Calculated properties

| Crystal | Case | Functional | Remark | Absolute IR intensity A per cell (E ∥ surface, both directions summed) [km/mol] |
|---|---|---|---|---|
| (101) surface of α-cristobalite SiO₂ with 4.9 Q³ silanols/nm² | band of the Hf-N stretch of N bonded to two C and Hf (mixed with the rock of CH3 bonded to C; one mode per cell) at the reacting site before the step O-Hf(NEtMe)(OH)2* + H2O → O-Hf(OH)3* + HNEtMe (earlier: Hf(NEtMe)4 binds at O-H and loses NEtMe as HNEtMe, then H2O replaces the grafted group's NEtMe with OH, releasing HNEtMe (twice)), computational cell 1.6 nm² in area | PBEsol | not checked against measurements; less sure, as it couples to atoms that were held; rough, from few k-points | 14 |